First-principles data

Formula	Symmetry	System	Functional	Remark	Result	experiment
As2 Ga5 P2 Sb1	Cm	(010) face, 4.0 Å thick layer	PET-MAD-S 1.6 (machine-learned potential)	-	surface energy γ 0.56 J/m^2	-
δ-titanium(II) hydride	Fm-3m	(110) face, 6.2 Å thick layer	PET-OMAD-S (machine-learned potential)	-	surface energy γ 1.77 J/m^2	-
indium(II) telluride	-	I dopant on a Te site in a sheet, with 12.5% iodine	HSE03	doubtful	WF 3.94 eV	-
ordered Ge₀.₂Si₀.₈	C2/m	-	DFT-LDA	doubtful: it includes the strain energy of another functional's geometry	heat of formation 0.02 eV per atom	-
C15 LuAl₂	-	neutral missing Al atom, 24-atom cell, Al-rich growth conditions	DFT (PBEsol)	-	formation enthalpy 2.09 eV	-
HfSSe	P3m1	sheet, 2 layers	DFT (PBE)	-	theoretical E_g 0.70 eV	-
Sc1 Si4 V1	F222	(110) face, 4.2 Å thick layer	DFT (PBE)	-	mean nearest-neighbour distance 2.481 Å; z_max − z_min of the slab's atomic positions 2.454 Å; shortest interatomic distance d_min 2.456 Å	-
Si2CN4	Aea2	(100) surface, 8.3 Å film	PBE0@PBE	-	E_vac − E_VBM 7.77 eV	-
Co1 Mn1 S2	P-3m1	-	DFT (PBEsol)	without LO-TO splitting	maximum zone-center phonon frequency (no LO-TO splitting) 324 1/cm	-
Mo1 Nb1 Se3 Te1	P3m1	biaxially strained by +0.8% in the ordered crystal's own (0001) plane	rev-vdW-DF2	-	a-axis length 3.420 Å; lattice constant c 13.24 Å	-
Ge3 N3 P5 Sn3	P-6	-	DFT (PBEsol)	-	density of states within about 0.4 eV of the Fermi energy 0.245 states/eV per atom; highest phonon frequency at q = 0 for the cell used in the calculation 565.4 1/cm	-
cubic strontium difluoride	-	-	DFT (PBE)	doubtful: it includes the strain energy of another functional's geometry	heat of formation -3.93 eV per atom	formation enthalpy -1215 kJ/mol (298 K)
Co1 Ti1	-	(110) film, thickness of about 8 Å, with substitution of the outermost Ti by Ga	DFT (PBE)	-	density of states within about 0.2 eV of the Fermi energy 0.696 states/eV per atom; spin polarisation near the Fermi level -12.13 %; largest atomic spin magnetic moment 0.675 Bohr magnetons	-
SnSi2GeO8	Pmmm	-	DFT (PBEsol)	-	heat of formation -2.14 eV per atom	-
Co1 Fe1	-	(010) film, ~12 Å thick ({110} of the parent cubic lattice)	DFT (PBEsol)	-	theoretical E_g 0.00 eV	-
ordered Hg₀.₈Zn₀.₂Te	I-4m2	(100) face, 7.0 Å thick layer	DFT-LDA	-	EA 4.28 eV	-